First-principles data

r2SCAN+rVV10 gives the (0001) surface of Bi2Ge3Te6 [R-3m] a surface energy of 0.16 J m⁻². r2SCAN gives Y₄As₃Se [Pm3̄m] a formation energy per atom of -1.92 eV atom⁻¹. r2SCAN+U predicts that Ni₂Te₃O₈ [P1] has a density of 5.48 g/cc. r2SCAN+rVV10 gives NaInSb4 [F222] a formation energy per atom of -0.18 eV atom⁻¹. r2SCAN predicts that ScCrBC [P6₃mc] has a highest magnetic moment on any atom of 0.63 μB, a net magnetization of 0.00 T, a magnitude of the spin polarisation P at the Fermi energy of 0.00 % and a min(E_non-FM) − EFM of -9 meV per magnetic atom. r2SCANh predicts that Hg₂Ta₂O₇ pyrochlore has a low-frequency dielectric constant of 108.4. MPB, on r2SCAN+rVV10 with the gap of HSE06 predicts that LiZrRhSn [F4̄3m] has a minimum waveguide pitch (two guides, λ = 1550 nm) of 798 nm. r2SCAN gives a (100) slab of alpha-tin monoselenide [Pnma] a surface energy of 0.13 J m⁻². HSEsol predicts that Li₂CuSb [F4̄3m] has a formation energy per atom of -0.53 eV atom⁻¹. r2SCAN predicts that CdGa₄ON₄ [Imm2] (no spin) has a computed Eg of 1.44 eV. r2SCAN gives thallium indium disulfide (TlInS₂) [I4cm] a density of 6.08 g/cc, an energy relative to competing phases of 18 meV per atom and a cohesive energy (E_coh) of 3.28 eV atom⁻¹. Boltzmann equation in PET-MAD, on a structure that the potential relaxed and DFT didn't gives Mg₂ZnO₃ [Imm2] (temperature: 300) a wave-like tunneling fraction of κL at room temperature from the Boltzmann transport equation with a machine learning potential of 0.55 %, a 4ph share of the total scattering rate of heat-carrying phonons at room temperature (phonon BTE with an ML potential) of 4.4 %, a cutoff MFP giving half of the total lattice thermal conductivity at room temperature by the BTE with a machine-learned force field of 68.6 nm, a 300 K lattice thermal conductivity (LTC) along a from the Peierls–Boltzmann equation using a machine-learned potential of 42.36 W/m-K, a lattice thermal conductivity along the b axis at room temperature from the Boltzmann transport equation with a machine-learning potential of 28.38 W/m-K and a lattice thermal conductivity κL in the c direction at room temperature from the phonon BTE with a machine learning interatomic potential of 29.48 W/m-K. r2SCAN predicts that Be₂GeO₄ [Pnnm] has a r²SCAN fraction of the positive part of CTE(300 K) compensated by modes with γi < 0 of 0.00 % and a r2SCAN full-QHA average linear CTE at room temperature of 7.8 ×10⁻⁶ K⁻¹. r2SCAN with the coupling to phonons gives scandium monogermanide (ScGe) [Pnma] (spin-orbit: if heavy) a linear specific heat coefficient γel (r2SCAN, incl. any SOC correction) of 2.44 mJ/(mol K²). anisotropic Eliashberg theory in r2SCAN predicts that Ti₄NbC₃N₂ [Immm] has an anisotropic Eliashberg Tc with the r2SCAN functional (incl. SOC correction, if any) of 7.1 K. r2SCAN predicts that a (001) slab of ZnI₂Cl [C2] has a valence band maximum below the vacuum level of 6.51 eV.